{"formula": "8H-SiC", "sg": "P63mc", "case": "B on Si's site, site 2b at 1/3 2/3 0.75", "xc": "r2SCAN with HSE06 band edges", "remark": "further charges may be stable", "unpaired electrons (charge 0)": 1, "unpaired electrons (charge -1)": 0.00}
{"formula": "CCsLiN2", "sg": "P2/c", "case": "Li-site Zn", "xc": "r2SCAN with HSE06 band edges", "unpaired electrons (charge +1)": 0.00, "unpaired electrons (charge 0)": 1, "unpaired electrons (charge -1)": 0.00}